DFT results

## CH3O adsorbed on Mo(110) precovered with 1.7 C6H6 per nm², 1.75 nm² cell
rev-vdW-DF2 results
remark: this method missed its lab check on clean surfaces; the clean surface's cell may differ in width
E_ads − E_ads(clean surface), positive if weaker: 0.13 eV